* Sc-Co-Zn-In compound Sc3Co6ZnIn2 [C2/m]: PBEsol bulk elastic modulus 148 GPa
* niobium cadmium chloride NbCdCl4 [C2/m]: rVV10 bulk elastic modulus 14 GPa
* nickel platinum silicide Ni3PtSi8 [Pm-3m]: r2SCAN bulk elastic modulus 161 GPa
* Sc-Ru-Pt compound Sc3Ru2Pt [P4/mmm]: SevenNet-0 (machine-learned potential) bulk elastic modulus 156 GPa
* Hf3TiCN3 [P3m1]: PBEsol bulk elastic modulus 265 GPa
* magnesium zinc oxide MgZn4O5 [I4/m]: PBEsol bulk elastic modulus 180 GPa
* Be2CdZnSe4 [P3m1]: PBEsol bulk elastic modulus 65 GPa
* barium rhodium tantalum oxide Ba2RhTaO6 [Fm-3m]: PBEsol bulk elastic modulus 184 GPa